r²SCAN+SOC gives IrLaGe [I41md] (crystal structure from r2SCAN) a product of bulk resistivity and electron mean free path for current along a, with constant mean free path of 32.7 ×10⁻¹⁶ Ω m², a ρ₀λ product along c (constant mean free path approximation) of 39.5 ×10⁻¹⁶ Ω m² and a ρ·λ (constant-MFP model, with ρ taken as 3/Tr σ) of 34.7 ×10⁻¹⁶ Ω m².
rev-vdW-DF2 predicts that the reaction Ru(EtCp)2(g) + 1/2 [AlCl3]2(g) + 13/2 H2(g) → RuAl(s) + 7 C2H4(g) + 3 HCl(g) (remark: this method missed its lab check, putting depositions too far uphill) has an E_elec(products) − E_elec(reactants) of 4.74 eV, a free energy change of the reaction at 200 °C, 1 bar of each gas of 2.70 eV, a free energy change of the reaction at 300 °C, 1 bar of each gas of 2.18 eV and a free energy change of the reaction at 400 °C, 1 bar of each gas of 1.69 eV.
binary-encounter-Bethe (BEB) theory on Hartree-Fock orbitals with an ωB97M-V threshold gives gaseous NiMe2 (name: dimethylnickel) (remark: not checked against measurements; its ionization threshold is unsure; Hartree-Fock's electronic state may differ from DFT's; a ground state's spin is unsure) a maximum total electron ionization cross section σ_max of 9.32 Å² and an electron energy at the peak of the ionisation cross section of 76 eV.
PBEsol (partly with r²SCAN force constants) + T-matrix and Boltzmann transport predicts that Ca on Si's site in 4H-SiC [P63mc] (4H polytype, quasi-cubic (k) Si site, charge +1, 3 unpaired electrons, no free-carrier scattering, 1e20 defects/cm³, averaged over directions) (remark: the same calculation in r2SCAN missed its lab check on dopants that give free carriers; the defect's scattering is probably a little low; leaves out scattering by the defect's spin or reorientation; from a small supercell, whose images affect the defect strongly) has a k_L (T = 300 K, boundary scattering length 20 nm) of 23.3 W m⁻¹ K⁻¹, a k_L (T = 300 K, boundary scattering length 100 nm) of 47.1 W m⁻¹ K⁻¹ and a k_L (T = 300 K, boundary scattering length 1000 nm) of 76.3 W m⁻¹ K⁻¹.
rev-vdW-DF2 predicts that Al(C2H5)Cl2 adsorbed on Al/Rh-terminated RhAl(110) (remark: this method missed its lab check on binding energies) has a harmonic-oscillator adsorption free energy at 10 Pa, 200 °C of -0.62 eV, a harmonic-oscillator adsorption free energy at 10 Pa, 300 °C of -0.36 eV and a harmonic-oscillator adsorption free energy at 10 Pa, 400 °C of -0.10 eV.
r2SCAN gives Re on Ga's site in wurtzite GaN [P63mc] (net spin 1 μB at charge +1 and 0 μB at charge 0) (remark: one charge would lose its carrier to a band; such values missed their lab check) a reorganization energy in charge state +1, from the optimized geometry of charge state 0 of 0.46 eV, a S (q = +1, from the q = 0 geometry) of 11, an energy of the effective phonon mode at charge +1, 1D configuration coordinate for the +1/0 transition of 32 meV, a reorganization energy in charge state 0, from the optimized geometry of charge state +1 of 0.44 eV, a S (q = 0, from the q = +1 geometry) of 11 and an energy of the effective phonon mode at charge 0, 1D configuration coordinate for the +1/0 transition of 31 meV.
RPBE predicts that the exchange of a host Ni atom with a neighboring Ni vacancy in Ni3Si [Pm-3m] (jump vector (0.5, 0, 0.5) in fractional coordinates, jump length 2.45 Å) (remark: not checked against measurements; not relaxed in its magnetic state) has an activation barrier for the jump of 0.96 eV.
rev-vdW-DF2//r²SCAN+rVV10 gives the reaction [C6H4N3]* + Ru(tmm)(CO)3 → [C6H4N3]Ru(tmm)(CO)2* + CO (Ru(tmm)(CO)3 = tricarbonyl(trimethylenemethane)ruthenium) at a full inhibitor layer of benzotriazole (bound by benzotriazole → C6H4N3* + ½ H2; 5.0 per nm²), less one molecule per cell, on bare TiN(100) (1.78 nm² cell) (remark: not checked against measurements; from a constrained structure, not a true saddle) an E_TS relative to the separated reactants of 4.94 eV and an energy barrier with respect to the adsorbed state of 5.31 eV.